trigonal MnPbTeO₆ (P312), (112̄0) surface, 10.2 Å slab / DFT (PBEsol) (remark: not the ground state) / surface formation energy 1.05 J/m2
orthorhombic Nb₂IrPdSi₂ (Pmc2₁), (010) surface, 7.3 Å slab / DFT (PBEsol) / surface formation energy 2.90 J/m2
Ag5Al6 (C2/m), (001) surface, 13.3 Å film / PET-OMat-S (machine-learned potential) / surface formation energy 0.97 J/m2
tetragonal BSi₂P (I4̄2d), (110) surface, 8.8 Å slab / DFT (PBEsol) / surface formation energy 1.86 J/m2
hexagonal IrB₃ (P6₃/mmc), (112̄0) surface, 7.3 Å slab / HSE06 hybrid DFT (remark: doubtful: it includes the strain energy of another functional's geometry) / surface formation energy 2.09 J/m2
tetragonal NiAg₂Cu₄ (I4mm), (100) surface, 4.1 Å slab / DFT (PBEsol) (remark: doubtful: the cells may differ in a second way, such as a distortion that only some of them made, so their differences needn't come from the stated change) / surface formation energy 1.75 J/m2
hexagonal KTe (P6₃/mmc), (112̄0) surface, 13.9 Å slab / r2SCAN+rVV10 / surface formation energy 0.34 J/m2
orthorhombic BaCuMnSe₃ (Cmcm), (110) surface, 7.6 Å slab / DFT (PBEsol) / surface formation energy 0.39 J/m2
Hf2Pt2AlSb (I-42d), (110) surface, 4.4 Å film / r2SCAN meta-GGA / surface formation energy 1.83 J/m2
hexagonal Ti₂FeAl₃ (P6₃/mmc), (101̄0) surface, 4.4 Å slab / r2SCAN meta-GGA (remark: doubtful: it includes the strain energy of another functional's geometry) / surface formation energy 1.72 J/m2
HfV2O6 (C2/m), (110) surface, 9.7 Å film / DFT (PBEsol) / surface formation energy 0.90 J/m2
rhombohedral Sr₄HgPb₂ (R3̄m), (0001) surface, 9.2 Å slab / rev-vdW-DF2 (remark: doubtful: it includes the strain energy of another functional's geometry) / surface formation energy 0.41 J/m2
HgZnTe2 (I-42d), (110) surface, 11.1 Å film / MS-B86bl (remark: doubtful: it includes the strain energy of another functional's geometry) / surface formation energy 0.14 J/m2
α-PbO₂ (Pbcn), (010) surface, 14.8 Å slab / r2SCAN meta-GGA / surface formation energy 1.06 J/m2
orthorhombic MoPd₂Si₃ (Pmc2₁), (010) surface, 18.3 Å slab / DFT (PBEsol) / surface formation energy 2.77 J/m2
orthorhombic Zr₂CoSi (Pmc2₁), (010) surface, 10.6 Å slab / r2SCAN+rVV10 / surface formation energy 2.31 J/m2
CdSiPAs (Cc), (010) surface, 4.1 Å film / PET-OMat-S (machine-learned potential) / surface formation energy 0.47 J/m2
orthorhombic Sr₂MgBi₂ (Cmc2₁), (100) surface, 7.3 Å slab / r2SCAN meta-GGA / surface formation energy 0.76 J/m2
monoclinic Mg₂TaN₃ (C2/m), (010) surface, 9.2 Å slab / DFT (PBEsol) / surface formation energy 3.15 J/m2
tetragonal Hf₂PdH₂ (I4/mmm), (101) surface, 9.2 Å slab / DFT (PBEsol) / surface formation energy 2.09 J/m2
cubic Rh₆Al₂B (Fm3̄m), (111) surface, 13.5 Å slab / optB88-vdW (remark: doubtful: it includes the strain energy of another functional's geometry) / surface formation energy 2.04 J/m2
orthorhombic FePt₃Cu₂ (Cmmm), (010) surface, 11.7 Å slab / EAM (force field) / surface formation energy 2.62 J/m2
LaIr2In2 (I4/mmm), (100) surface, 8.6 Å film / HSEsol+SOC (remark: doubtful: it includes the strain energy of another functional's geometry) / surface formation energy 1.27 J/m2
GaAl4AsSb4 (Imm2), (100) surface, 4.3 Å film / HSEsol (remark: doubtful: it includes the strain energy of another functional's geometry) / surface formation energy 0.57 J/m2
La3Ni2N3P2 (I4/mmm), (100) surface, 3.8 Å film / vdW-DF3-opt2 (remark: doubtful: it includes the strain energy of another functional's geometry) / surface formation energy 1.36 J/m2
hexagonal Zr₂SbP (P6₃/mmc), (112̄0) surface, 5.7 Å slab / DFT (PBEsol) / surface formation energy 1.71 J/m2
tetragonal GaAl₄As₄Sb (I4̄m2), (100) surface, 8.2 Å slab / r2SCAN+rVV10 (remark: doubtful: it includes the strain energy of another functional's geometry) / surface formation energy 0.87 J/m2
Ta2VO6 (C2/m), (010) surface, 7.4 Å film / DFT (PBEsol) / surface formation energy 0.93 J/m2
cubic ZrS₂ (Fd3̄m), (001) surface, 7.7 Å slab / DFT-LDA (remark: doubtful: it includes the strain energy of another functional's geometry) / surface formation energy 0.67 J/m2
rhombohedral Ni₂CuAl₂ (R3m), (112̄0) surface, 5.3 Å slab / HSE03 (remark: doubtful: it includes the strain energy of another functional's geometry) / surface formation energy 1.59 J/m2
tetragonal NpAsS (P4/nmm), (100) surface, 5.7 Å slab / PET-OMat-S (machine-learned potential) / surface formation energy 1.10 J/m2
AgIn3 (P-6m2), (11-20) surface, 4.8 Å film / HSE06 hybrid DFT (remark: doubtful: it includes the strain energy of another functional's geometry) / surface formation energy 0.46 J/m2